First-principles data

Formula, Method, Remark, Site-to-site jump frequency per path along the easiest direction at 25 °C [s⁻¹], Site-to-site jump frequency per path along the easiest direction at 100 °C [s⁻¹], Site-to-site jump frequency per path along the easiest direction at 250 °C [s⁻¹], Site-to-site jump frequency per path along the easiest direction at 400 °C [s⁻¹]
"a single Rh adatom on W(110), with half a layer of O in threefold hollows (2×1)", transition-state theory on RPBE with r2SCAN+rVV10's prefactor, "the same calculation in r2SCAN+rVV10 missed its lab check on barriers; the adatom is metastable, as it's lower once it enters or rearranges the surface", 0.0015, 1.7, 5400, 460000